r2SCAN+rVV10 run on hexagonal niobium selenide NbSe2 [P-62c] (remark: the magnetic order is undecided) finished: largest atomic magnetic moment = 0.54 μ_B, magnetisation μ0M = 0.15 T, magnitude of the spin polarisation P at the Fermi energy = 68 %, energetic preference for ferromagnetism over the lowest-lying alternative ordering = 0.0 meV per magnetic atom
HSE run on monoclinic aluminum iridium chloride AlIrCl6 [C2/c] finished: calculated electronic band gap = 3.70 eV